At the rVV10 level, CH7P7S4 [#7] shows a minimum optical phonon frequency ω_min at the Γ point (imaginary modes negative) of 22.50 1/cm.
According to PBEsol, Al4CoCdO8 [#216] has a minimum optical phonon frequency ω_min at the Γ point (imaginary modes negative) of 154.2 1/cm.
At the r2SCAN level, Ti5Nb4Ir [P4/mmm] shows a minimum optical phonon frequency ω_min at the Γ point (imaginary modes negative) of 42.08 1/cm.
According to r2SCAN, AuIn3As2S2 [P-4m2] has a minimum optical phonon frequency ω_min at the Γ point (imaginary modes negative) of -33.81 1/cm.
According to PET-OMat-S+D3(BJ) (machine-learned potential), Ga2CdGeAs4 [#121] has a minimum optical phonon frequency ω_min at the Γ point (imaginary modes negative) of 43.03 1/cm.
At the MACE-MPA-0 (machine-learned potential) level, TaMoIr6 [P-6m2] shows a minimum optical phonon frequency ω_min at the Γ point (imaginary modes negative) of 94.50 1/cm.
At the PET-OMAD-S (machine-learned potential) level, Mo2WSi2C5 [#160] shows a minimum optical phonon frequency ω_min at the Γ point (imaginary modes negative) of 55.52 1/cm.
At the PBEsol level, GaAlPAs [Pmm2] (+0.75% biaxial strain in the (100) plane) shows a minimum optical phonon frequency ω_min at the Γ point (imaginary modes negative) of 94.76 1/cm, a one-third of the trace of the high-frequency dielectric tensor of 10.53 and an orientationally averaged refractive index in the long-wavelength limit of 3.245.
According to PET-MAD-S 1.6 (machine-learned potential), Ag6SrAs2 [#123] has a minimum optical phonon frequency ω_min at the Γ point (imaginary modes negative) of 59.59 1/cm.
At the PBEsol level, NiRu4Nb3 [#139] shows a minimum optical phonon frequency ω_min at the Γ point (imaginary modes negative) of -75.44 1/cm.
According to MACE-MPA-0 (machine-learned potential), BaK2SiSe4 [#121] has a minimum optical phonon frequency ω_min at the Γ point (imaginary modes negative) of -30.07 1/cm.
According to rVV10, CBrN [R3m] has a minimum optical phonon frequency ω_min at the Γ point (imaginary modes negative) of 137.5 1/cm.